Within PBEsol on HSE06 bands with spin–orbit coupling, GaBPSb in P3m1 is found to have a hole mobility at 300 K (in the basal plane) of 2386 cm²/(V s), a hole mobility at 300 K (along c) of 728.5 cm²/(V s), a hole mobility at 300 K (along the stress) of 728.5 cm²/(V s) and a hole mobility at 300 K (across the stress, on average) of 2386 cm²/(V s).